## La₂Au₃Ag [Fmmm], Cd-on-Au substitution (site 1 of 2), 1 in 18
PET-OMAD-S (machine-learned potential) results
remark: doubtful: it relaxed to a cell whose proportions differ from the given one's by over 8%
substitution energy: 0.36 eV